Computed values

| Crystal | Symmetry | Theory | Result |
|---|---|---|---|
| hexagonal Ba3InBi3 | P6_3/m | r2SCAN+rVV10 | n-type DOS effective mass 0.33 m_e; Nc at room temperature 4.8e+18 cm^-3; energy difference between the first and second conduction bands 0.21 eV; effective hole mass 0.52 m_e; valence-band density-of-states effective mass 2.4 m_e; valence-band effective DOS at room temperature 9.4e+19 cm^-3 |
| monoclinic Ba2AgSb2 | C2/m | HSE | computed band gap 0.2 eV |